First-principles data

## HgCu2Zr [Fm-3m]
LDA results
DOS within ~0.2 eV of EF: 0.344 states/eV per atom
mean magnitude of the group velocity on the Fermi surface: 5.668 10⁵ m/s

## alpha-TeO2 [P41212], -2.4% uniaxial strain along [110]
PBEsol results
average electron effective mass: 0.76 m_e